TiCl₄* dissociation to TiCl₃* + Cl* over H-precovered (17.6 nm⁻²), Si-terminated C54-TiSi₂(111), supercell area of 1.36 nm² by rev-vdW-DF2 (remark: the layer has a lower arrangement that the search missed; the barrier may be too high, as the path starts above the reactants' lowest state; the surface itself rearranges; the search may have missed a lower arrangement of the layer; may include a further rebuilding of the surface) → breaking Ti-Cl bond distance at the TS 3.16 angstrom, magnitude of the imaginary frequency at the transition state in the rigid-slab approximation 30 cm-1, Bader charge on the adsorbate in the transition state (net) -0.52 e, zero-point energy correction to the forward activation energy -0.01 eV